Calculated properties

Crystal	System	Functional	Remark	Result
phenol adsorbed on bare α-Al2O3(0001)	adsorbed without dissociation, 0.73/nm²	HSE06-D3//r²SCAN+rVV10	-	E_slab+ads − E_slab − E_ads,free -1.88 eV
CO2 adsorbate on non-crystalline SiO2 with an areal density of 4.1 Si-CH3 groups per nm²	adsorbed without dissociation, 0.69/nm²	RPBE-D3//r²SCAN+rVV10	not checked against measurements; one small patch, and a learned potential made the glass; at best metastable, as a reacted form is lower in r2SCAN+rVV10	E_slab+ads − E_slab − E_ads,free -0.31 eV
Ru(PF3)5 adsorbed on Ru(0001) precovered with 7.5 O per nm²	1.59 nm² cell	rev-vdW-DF2	this method missed its lab check on clean surfaces	chemisorption or physisorption energy (negative if bound) -0.68 eV; ΔE_ads relative to the clean surface (positive = weaker adsorption) -0.18 eV
COS on the bare molybdenum (110) surface	adsorbed without dissociation, 0.89/nm²	vdW-DF2	the same calculation in r2SCAN+rVV10 missed its lab check; partly dissociated, with a bond stretched by over 18%; at best metastable, as a reacted form is lower in r2SCAN+rVV10	E_slab+ads − E_slab − E_ads,free -1.81 eV
CH3 adsorbed on the Rh(111) surface with 7.9 preadsorbed CH3 per nm²	surface cell area 1.01 nm²	rev-vdW-DF2	this method missed its lab check on clean surfaces; the layer rearranges into a higher form than its reference, and a lower one may exist; the search may have missed a lower arrangement of the layer	chemisorption or physisorption energy (negative if bound) -1.18 eV; ΔE_ads relative to the clean surface (positive = weaker adsorption) 0.95 eV
atomic F adsorbed on fluorinated monoclinic HfO2(-111), with 18.3 F per nm²	coverage 0.76 per nm²	HSE06-D3//r²SCAN+rVV10	not checked against measurements; the surface is metastable, as it has a lower form; a bond of the surface opens	E_slab+ads − E_slab − E_ads,free -1.74 eV; energy of adsorption from half an isolated F2 molecule -0.96 eV
BH3 on the bare p(2×2)-reconstructed Si(100) surface with buckled dimers	adsorbed without dissociation, 0.85/nm²	ωB97M-V//r²SCAN+rVV10	the same calculation in r2SCAN+rVV10 missed its lab check; partly dissociated, with a bond stretched by over 18%; counts from the monomer, though the vapour can be largely dimers	E_slab+ads − E_slab − E_ads,free -2.07 eV
Si(OEt)4 adsorbed on bare Ge(100), with buckled dimers (p(2×2))	adsorbed without dissociation, 0.78/nm²	HSE06-D3//r²SCAN+rVV10	the same calculation in r2SCAN+rVV10 missed its lab check	E_slab+ads − E_slab − E_ads,free -1.45 eV
HCOOH adsorbed on amorphous InGaZnO4 with 6.9 OH per nm²	coverage 0.86 per nm², intact	RPBE-D3//r²SCAN+rVV10	not checked against measurements; one small patch, and a learned potential made the glass; the surface is metastable, as it has a lower form	E_slab+ads − E_slab − E_ads,free -0.78 eV
SiMe3(NHSiMe3) adsorbed on Ir(111), with a quarter layer of O in fcc hollows (2×2)	adsorbed without dissociation, 0.98/nm²	r²SCAN+rVV10	not checked against measurements	E_slab+ads − E_slab − E_ads,free -1.27 eV
SiF4 on the fluorinated rutile TiO2(110) surface carrying 5.2 terminal and 5.2 bridging F atoms per nm²	adsorbed without dissociation, 0.87/nm²	RPBE-D3//r²SCAN+rVV10	not checked against measurements; depends on the slab's thickness; the surface is metastable, as it has a lower form	E_slab+ads − E_slab − E_ads,free -0.21 eV